Calculated properties

Crystal; System; Method; Remark; Energy change from the stoichiometric interface relative to O₂ and H₂ at 0 K, uncorrected [eV per OH added]
(001)-oriented polar orthorhombic HfO₂ (space group Pca2_1) between short-circuited (110)-oriented molybdenum electrodes; 8 cation planes thick, bcc Mo strained to fit the film, abrupt single-domain model, polarization counted from cubic fluorite, with 1/2 O added and 1/2 H added for each outermost cation at its top interface, polarized toward the top interface; PBEsol on r2SCAN+rVV10 geometries; "not checked against measurements; includes any change in the interface's reconstruction"; -4.51